optB88-vdW//r2SCAN+rVV10 run on amorphous SiO2 surface with an OH density of 4.1 nm⁻², MoO2Cl2 adsorbed on a full inhibitor layer of (dimethylamino)trimethylsilane (bound by SiMe3(NMe2) + H* → SiC3H9* + C2H7N; 2.8 per nm²), slab cell with a surface area of 1.45 nm² (remark: not checked against measurements; one patch of a glass that a learned potential made; the slab has a lower form) finished: non-dissociative adsorption energy (negative if bound) = -0.57 eV